{"formula": "cubic Mn3Cr4CmO12", "sg": "Im-3", "xc": "r2SCAN+U", "heat capacity per unit mass at constant volume and 298 K [J/g·K]": 0.453}
{"formula": "orthorhombic AlLaBa2Te5", "sg": "Cmc2_1", "xc": "r2SCAN+rVV10", "heat capacity per unit mass at constant volume and 298 K [J/g·K]": 0.202}
{"formula": "orthorhombic CaTeO4", "sg": "Pbcn", "xc": "r²SCAN", "heat capacity per unit mass at constant volume and 298 K [J/g·K]": 0.479}
{"formula": "rhombohedral RbIn3Cr2O14H6", "sg": "R-3m", "xc": "r²SCAN", "heat capacity per unit mass at constant volume and 298 K [J/g·K]": 0.553}